SrMgCu$_2$H$_6$ (C2/c) | r2SCAN | abs(C$_Q$) for Mg 7.44 MHz | max. NQR freq. (Mg) 2.17 MHz | principal EFG component V$_{zz}$ at the Cu site 2.64 ×10²¹ V/m² | Cu-site field-gradient asymmetry parameter 0.69 | abs(C$_Q$) for Cu 14.1 MHz | max. NQR freq. (Cu) 7.57 MHz
Cs2BeSnSe4 (Fddd) | r2SCAN+rVV10 | abs(C$_Q$) for Be 0.068 MHz | max. NQR freq. (Be) 0.037 MHz | principal EFG component V$_{zz}$ at the Sn site -2.09 ×10²¹ V/m² | Sn-site field-gradient asymmetry parameter 0.13 | principal EFG component V$_{zz}$ at the Se site 27.4 ×10²¹ V/m² | Se-site field-gradient asymmetry parameter 0.55